Simulation summary

CHCF2 adsorbed on Rh(100) / optB88-vdW//rev-vdW-DF2 (remark: the same calculation in rev-vdW-DF2 missed its lab check) / formation energy (gas-phase references: CH4, HF, H2): 2.78 eV
clean rutile TiO2(110) slab, ordered monolayer of the carboxylic acid C11H5F17O2 (R-COOH → RCOO* + H*, R = 1H,1H,2H,2H-perfluorodecyl, H* on a surface anion), packing density 3.49 molecules/nm², 2 per supercell / rev-vdW-DF2 (remark: this kind of calculation missed its lab check; sensitive to the slab's thickness; protons moved, so the layer isn't quite the equation's product) / SAM thickness (uncoated surface's top atom to molecules' top atom, H atoms excluded): 14.5 Å
hydroxylated α-cristobalite SiO2(101) (single silanols, 4.9 OH/nm²), band of the antisymmetric Mo-Cl stretch of Cl bonded to Mo (the lower in wavenumber of 2 such; one mode per cell) at the reacting site after the step O-MoCl4* + SiH4 → O-MoHCl3* + SiH3Cl (earlier: MoCl5 binds at O-H and loses Cl as HCl), simulation cell of 1.6 nm² / r²SCAN+rVV10 (remark: noisy force constants; the product may have lower forms) / Cartesian force constant of the bonded pair projected onto the bond axis: 11.7 eV/Å²
HfO2 (space group Pca21), Mg on Hf's site next to Y on Hf's site, in its lowest form at each charge / DD-r²SCAN (remark: the supercell may bias an open shell's anisotropy; not checked against measurements) / lowest principal value of the force dipole tensor at defect charge q = 0 (positive when it dilates the crystal): -0.1 eV / P2 (q = 0), elastic dipole tensor eigenvalue with P1 ≤ P2 ≤ P3 (positive for expansion): 13.8 eV / maximum eigenvalue of the elastic dipole tensor Pij for q = 0 (positive = expansive): 20.5 eV
amorphous InGaZnO_x (In/Ga/Zn molar ratio 1/1/2), O atom (bonded to 1 In and 2 Zn; to 2 In and 1 Zn without the defect; 3.78 Å from the defect) at interstitial H (charge +1; as a hydroxyl; nearest metals Zn at 2.4 Å, Zn at 2.4 Å, Zn at 2.5 Å, In at 2.7 Å and Zn at 2.8 Å) / r2SCAN meta-GGA (remark: such values missed their lab check; a learned potential made the glass; includes a lasting rearrangement of the glass) / ¹⁷O quadrupole coupling constant (C_Q): 4.33 MHz / electric-field-gradient (EFG) asymmetry η: 0.81
the gas-phase protolysis SnCl2 + CH3CH2OH → Sn(CH3CH2O)Cl + HCl / ωB97M-V//ωB97X-D3(BJ) / reaction enthalpy ΔHr (298 K): 47.3 kJ/mol / Gibbs free energy of reaction at 100 °C and 1 bar: 54.8 kJ/mol / Gibbs free energy of reaction at 200 °C and 1 bar: 57.2 kJ/mol / Gibbs free energy of reaction at 300 °C and 1 bar: 59.6 kJ/mol / Gibbs free energy of reaction at 400 °C and 1 bar: 61.9 kJ/mol
the gas-phase dissociation LaCl2(OEt) → LaCl(OEt) + Cl / CCSD(T)//ωB97X-D3(BJ) (remark: not checked against measurements) / bond dissociation energy (BDE) at 0 K: 5.26 eV
bare Mo(110), C atom (bonded to 3 C, and to Mo of the surface) of intact adsorbed Ru(EtCp)2, coverage 0.89 per nm² / r²SCAN ΔSCF on r²SCAN+rVV10 geometries (remark: not checked against measurements; partly dissociated, with a bond stretched by over 18%) / core-level C 1s binding-energy shift (relative to C bonded to 3 C and Ru in gaseous Ru(EtCp)2, after adding the adsorbate-free surface's work function): -0.76 eV / initial-state part of the C 1s shift (relative to C bonded to 3 C and Ru in gaseous Ru(EtCp)2, after adding the adsorbate-free surface's work function): 1.76 eV / final-state (screening) part of the C 1s shift (relative to C bonded to 3 C and Ru in gaseous Ru(EtCp)2, after adding the adsorbate-free surface's work function): -2.52 eV
bare hexagonal La2O3(0001), ordered monolayer of the carboxylic acid C11H5F17O2 (R-COOH → RCOO* + H*, R = 1H,1H,2H,2H-perfluorodecyl, H* on a surface anion), 2.49 molecules per nm², 1 per cell / rev-vdW-DF2 (remark: this kind of calculation missed its lab check; such tilts were far too large; includes a rearrangement of the surface) / tail-group tilt (from surface normal): 52 degrees
VC (space group Fm-3m), O trapped at a vacancy of C, O next to 6 V / PBEsol on rescaled r²SCAN geometries (remark: not checked against measurements; run without spin, though r2SCAN would give the crystal moments) / binding energy of interstitial oxygen to the vacancy excluding ZPE (positive for attraction): 2.85 eV / trapping energy of interstitial oxygen at the vacancy (positive if trapping is favourable, including r2SCAN zero-point energy): 2.85 eV
amorphous In-Ga-Zn oxide (In:Ga:Zn = 1:4:1), O atom (bonded to 2 Ga and 1 Zn at 1.80 to 1.98 Å), defect-free, quenched sample 4 / r²SCAN with semicore states (remark: such values missed their lab check; a learned potential made the glass) / ¹⁷O quadrupole coupling constant (C_Q): 2.31 MHz
amorphous Hf2Si2O5N2, reaction Hf-O + NH3 → Hf-NH2 + H-O of one molecule with one Hf-O bond, at one 2.33 Å bond picked as typical, with the attacked Hf bonded to 5 O and 2 N, and the leaving O to 1 Si and 2 Hf at angles of 87° and 108° to the bond / transition-state theory on r²SCAN+rVV10 (remark: not checked against measurements; a learned potential made the glass; other bonds change too; the search is unsure in glasses with a metal; the attacked bond doesn't fully break; no tunnelling or back reaction) / log₁₀ of the pseudo-first-order rate constant per bond in s⁻¹, in equilibrium with gas at 1 bar and 400 °C: -7.5 / log₁₀ of the pseudo-first-order rate constant per bond in s⁻¹, in equilibrium with gas at 1 bar and 900 °C: -2.2
gaseous Sn(SH)3, name: tris(sulfanyl)tin / binary-encounter-Bethe (BEB) theory on Hartree-Fock orbitals with an ωB97M-V threshold (remark: this method missed its lab check) / peak electron-impact total ionization cross section (TICS): 15.8 Å²
WN (space group Pm-3m), Ge_W center / optB86b-vdW on r²SCAN geometries (remark: not checked against measurements) / solution energy of Ge relative to bulk Ge and bulk W: 3.87 eV
V_N near the h-BN/1L-WSe2 interface, 1.9 Å into the h-BN from interface 1, at a site bonded to 3 B, Fermi level at the VBM of monolayer WSe2, against N2 molecules / HSE06+D3(BJ) (remark: one site in one model; includes a wider rearrangement of the stack; not converged with the cell's size; not checked against measurements) / E_form(q = +1): 6.51 eV / E_form(q = 0): 8.18 eV / E_form(q = -1): 10.42 eV
C-type Y2O3, N_O center, M_tot = 0 μ_B at q = +1, M_tot = 1 μ_B at q = 0 / DD-r²SCAN (remark: one charge is never the lowest (negative U); the spin is unsure; a lower electronic state was found; such values missed their lab check) / vertical emission energy for radiative electron capture at charge state +1: 0.28 eV
amorphous InGaZnO_x (In/Ga/Zn molar ratio 1/2/1), Zn atom (bonded to 4 O; 2.76 Å from the defect) at an O vacancy holding one H (charge +1; as H on metal; the missing O was bonded to 1 In and 2 Ga; nearest metals Ga at 1.9 Å, In at 2.1 Å, Ga at 2.4 Å, Zn at 2.8 Å and In at 3.6 Å) / HSE06 on r²SCAN geometries (remark: such values missed their lab check; a learned potential made the glass) / ⁶⁷Zn NMR quadrupolar coupling parameter C_Q: 14.5 MHz
amorphous InGaZnO_x (In/Ga/Zn molar ratio 3/1/1), O atom (bonded to 2 In and 2 Ga; to 2 In and 1 Ga without the defect; 3.71 Å from the defect) at an O vacancy with one H 2.1 Å away (charge -1; as H on metal; the missing O was bonded to 1 In and 3 Zn; the metals nearest to the vacant site are Zn at 1.6 Å, Zn at 1.9 Å, In at 2.0 Å, Zn at 2.7 Å and Zn at 3.3 Å) / LAK on r²SCAN geometries (remark: such values missed their lab check; a learned potential made the glass; it may ionize in a larger cell; metals trap two of the electrons, and in HSE06 such forms are almost never as stable as charge +1) / ¹⁷O quadrupole coupling constant (C_Q): 2.03 MHz
Hf(NH3)F(ads) → Hf(NH2)F(ads) + H(ads) on HfN(100) with mixed Hf/N termination / optB88-vdW//rev-vdW-DF2 (remark: the same calculation in rev-vdW-DF2 missed its lab check; the barrier may be too low, as DFT didn't follow the whole path) / reaction barrier measured from the adsorbed reactant: 0.19 eV
rutile SnO2, Zn_Sn center, M_tot = 1 μ_B at q = -1, M_tot = 0 μ_B at q = -2 / HSE06 hybrid DFT (remark: the carrier changes its orbital on the way; such barriers missed their lab check, and real ones can be far lower) / classical barrier for electron capture at charge state -1 (configuration-coordinate diagram): 0.02 eV / electron capture barrier from Marcus theory (initial charge state -1): 0.08 eV / Marcus activation energy for hole capture by the defect in charge state -2: 0.01 eV
amorphous InGaO_x (In/Ga = 1/1), O atom (bonded to 2 In and 1 Ga; 2.60 Å from the defect) at an O vacancy (charge 0; the missing O was bonded to 3 Ga; nearest metals Ga at 1.4 Å, Ga at 1.9 Å, Ga at 2.3 Å, In at 3.4 Å and Ga at 3.7 Å) / HSE06 on r²SCAN geometries (remark: such values missed their lab check; a learned potential made the glass; the sign means little, as η is near 1) / ¹⁷O quadrupole coupling constant (C_Q): 4.95 MHz
gaseous NbCl5(NCMe), name: (acetonitrile)pentachloroniobium / ωB97M-V without VV10//ωB97X-D3(BJ) (remark: not checked against measurements) / isotropic static electronic polarizability: 22.9 Å^3
wurtzite AlN, nearest-neighbor Sc_Al–V_N pair, charge -1, spin 1, about Cs symmetry, nucleus: N with 4 Al at 1.90 to 1.93 Å, 2.95 Å from the atom with the most spin / PBEsol on HSE06 geometries / ¹⁴N isotropic hyperfine coupling constant: 10.9 MHz / axial part b of the ¹⁴N hyperfine interaction (A∥ = a_iso + 2b): 0.98 MHz / CQ(¹⁴N): 0.37 MHz / net spin within the atom's Voronoi cell: 0.056 electrons
monoclinic ZrO2, nearest-neighbor Cl_O–N_O pair, charge +3, spin 1/2, on the O site with 3 Zr at a mean 2.09 Å and the O site with 3 Zr at a mean 2.09 Å, about C1 symmetry, nucleus: N with 1 O at 1.37 Å and 2 Zr at 2.15 to 2.26 Å, part of the defect and with the most spin / HSE06 hybrid DFT / ¹⁴N isotropic hyperfine coupling constant: 32.3 MHz / axial part b of the ¹⁴N hyperfine interaction (A∥ = a_iso + 2b): 39.3 MHz / CQ(¹⁴N): -6.76 MHz / EFG asymmetry (Vxx − Vyy)/Vzz: 0.49 / net spin within the atom's Voronoi cell: 0.765 electrons / net s-electron spin within the atom's projector augmented-wave sphere: 0.021 electrons